Simulation summary

At the r²SCAN with half a core hole level, an O atom (of a hydroxyl; neighbours Zn at 2.04 Å (which has 4 O), Zn at 2.05 Å (4 O), Zn at 2.12 Å (4 O); H at 0.979 Å; 0.98 Å from the defect) at interstitial H (charge +1; as a hydroxyl; nearest metals Zn at 2.3 Å, Zn at 2.4 Å, Ga at 2.5 Å, Zn at 2.5 Å and Zn at 2.5 Å) in amorphous Ga-Zn mixed oxide with a molar Ga-to-Zn ratio of 1:2 (remark: such values missed their lab check; a learned potential made the glass) shows an O K-edge absorption onset shift relative to the same atom without the defect of 2.48 eV and an E_centroid(with defect) − E_centroid(without defect) for the same atom's O K-edge absorption of 1.27 eV.
At the r²SCAN+rVV10 level, Na/In co-substituted ZnO in the layered hexagonal phase, kept flat, with cation-site fractions of 4.17% and 4.17%, respectively (no applied stress, one SQS realization with cell contents Zn44Na2In2O48) shows an average volume per cation of 22.84 Å³ and a c/a ratio of 1.294.
According to RPBE//rev-vdW-DF2, Ti(N(CH3)2)2Cl2 adsorbed on Al-terminated Al3Ti(110) precovered with 8.6 Cl per nm² (1.4 nm² cell) (remark: the same calculation in rev-vdW-DF2 missed its lab check on clean surfaces; the surface itself rearranges; may include a further rebuilding of the surface; the layer is metastable) has an energy of adsorption (negative = exothermic) of 0.31 eV.
According to DFT-r2SCAN, a Zn atom (bonded to 4 O; 3.90 Å from the defect) at an O vacancy holding one H (charge +1; as H on metal; the missing O was bonded to 4 Zn; nearest metals Zn at 1.9 Å, Zn at 2.0 Å, Zn at 2.1 Å, Zn at 2.1 Å and Zn at 3.5 Å) in amorphous In-Zn mixed oxide with a molar In-to-Zn ratio of 1:5 (remark: not checked against measurements; a learned potential made the glass; without the cell's charged background, about 0.2 eV higher per unit of positive charge; with the core hole its sign may differ) has a Zn 1s binding energy shift without final-state effects, relative to the Zn average in the defect-free film of -0.03 eV and a Zn 1s binding energy shift without final-state effects, relative to the same atom in the absence of the defect of -0.10 eV.
At the LAK on r²SCAN geometries level, an O atom (bonded to 2 Ga and 1 Zn; 3.31 Å from the defect) at an O vacancy holding one H (charge +1; as H on metal; the missing O was bonded to 3 Ga; nearest metals Ga at 1.8 Å, Ga at 1.8 Å, Ga at 2.0 Å, Zn at 2.9 Å and Ga at 3.0 Å) in amorphous Ga-Zn mixed oxide with a molar Ga-to-Zn ratio of 5:1 (remark: such values missed their lab check; a learned potential made the glass) shows an electric quadrupole coupling constant C_Q of the O-17 nucleus of 4.11 MHz.
According to optB88-vdW//rev-vdW-DF2, the reaction SiH3N(CH3)2* → SiH2N(CH3)2* + H* on Si-terminated PtSi(011) (axes b < a < c) precovered with 3.8 N(CH3)2 per nm² (1.58 nm² cell) (remark: the same calculation in rev-vdW-DF2 missed its lab check on clean surfaces' barriers) has an Ea from the adsorbed reactant of 0.38 eV.
At the DFT-r2SCAN level, Eu-doped polar orthorhombic Hf0.5Zr0.5O2 (Pca2₁) with Eu on 12.5% of cation sites and charge-compensating vacancies on 3.12% of O sites (no applied stress, one SQS realization with cell contents Hf14Zr14Eu4O62) (remark: not checked against measurements) shows a unit-cell edge length a of 5.290 Å, a lattice constant b of 5.102 Å and a c-axis lattice constant of 5.154 Å.
According to RPBE//rev-vdW-DF2, Si3H8 adsorbed on Si-terminated tetragonal WSi2(112) precovered with 14.5 F per nm² (1.24 nm² cell) (remark: the same calculation in rev-vdW-DF2 missed its lab check on clean surfaces; the surface itself rearranges; the layer rearranges into a lower form than its reference; the layer has a lower arrangement that the search missed; may include a further rebuilding of the surface) has an energy of adsorption (negative = exothermic) of 0.30 eV and an adsorption energy relative to that on the clean surface (positive = destabilized) of 0.02 eV.
At the DFT-r2SCAN level, a C_Sn center in ordered inverse spinel SnZn2O4 in P4122, tetragonal shows a carbon Bader net charge at a total defect charge of 0 of 2.32 e.
According to DFT-HSE06, the Si_Ga-Ti_Ga associate in β-Ga2O3 in C2/m, monoclinic (charge +1, spin 1/2, on the Ga site with 4 O at a mean 1.84 Å and the Ga site with 6 O at a mean 2.00 Å, about Cs symmetry, nucleus: Si with 4 O at 1.64 to 1.65 Å, part of the defect, 3.31 Å from the atom with the most spin) has a Voronoi spin population of the atom of 0.000 electrons.
At the r²SCAN+rVV10 level, the reaction O-Co(iPr-amd)* + N2H4 → O-Co(NHNH2)* + HiPr-amd (co-reactant's ligand exchange; following O-H* + Co(iPr-amd)2 → O-Co(iPr-amd)* + HiPr-amd; the grafted Co is bonded to one O and one OH of the surface; iPr-amd = N,N'-diisopropylacetamidinato) on α-cristobalite SiO2(101) with 4.9 single Si-OH groups per nm² (1.63 nm² slab cell) (remark: the reference surface isn't in its lowest form; the reference surface relaxed to a lower form) shows a ZPE correction to the activation barrier, relative to the adsorbed state of -0.14 eV, a ZPE correction to the transition state energy, referenced to the separated reactants of -0.03 eV, a change in zero-point energy on adsorption, before reaction of 0.11 eV and a zero-point vibrational energy (ZPVE) correction to the reaction energy between separated reactants and separated products of 0.07 eV.
At the DFT-PBEsol level, an anatase-type TiO2–GeO2 superlattice with (100) stacking (2 and 1 cation planes in turn, stress-free, space group Imma, the ideal anatase cell's axes, single domain at 0 K and fixed strain) (remark: the same calculation in r2SCAN+rVV10 missed its lab check) shows a mean static relative permittivity of 29.6, a total (electronic + ionic) out-of-plane dielectric constant of 32.6, an a-axis static dielectric constant of 32.6, a static permittivity in the b direction of 35.2 and a static permittivity εc of 21.1.
According to DFT-r2SCAN, an O atom (bonded to 3 In; 3.09 Å from the defect) at an O vacancy holding two H (charge +2; as one H on metal and a hydroxyl; the missing O was bonded to 3 In and 1 Ga; nearest metals In at 2.1 Å, In at 2.2 Å, Ga at 2.4 Å, In at 2.4 Å and Ga at 3.7 Å) in amorphous mixed oxide of indium, gallium and zinc in the atomic proportions 3:2:1 (remark: such values missed their lab check; a learned potential made the glass) has an electric quadrupole coupling constant C_Q of the O-17 nucleus of 5.33 MHz and an EFG asymmetry parameter η of 0.29.
At the RPBE level, Nb diffusion along the coincidence interface of Ir(111) with Ti-terminated TiN(111) (matched at 16:13 surface cells, rotated by 13.9°, TiN strained by 0.8% and 0.8%) (remark: the same calculation in r2SCAN missed its lab check; an idealized interface; metastable, as the host can rebuild around the defect) shows an E_segr vs the solute in its ground-state site in bulk Ir (<0 = bound) of 0.16 eV.
According to PBEsol ΔSCF on r²SCAN+rVV10 geometries, an I atom (bonded to 3 Cu of the surface; one of 3 alike) of reacted SbI3 (split into Sb (on Cu) and 3 × I (on Cu)) on clean Cu(111) (adsorption density 1.14 nm⁻²) (remark: not checked against measurements; other products may be lower) has a BE(I 3d5/2) + Φ(adsorbate-free surface) − BE(I 3d5/2, I bonded to Sb in SbI3 gas) of -1.81 eV.
According to rev-vdW-DF2, near-surface B out-diffusion in Rh(100) (1.7 B atoms/nm², from the lowest-energy site at a depth of 2.15–4.3 Å to the lowest-energy site within 2.15 Å below the surface) (remark: not checked against measurements) has an overall ΔE‡ (no ZPE correction) of 1.93 eV, a zero-point energy correction to the barrier of -0.04 eV and a ν0(300 °C) of 1.1e+13 s⁻¹.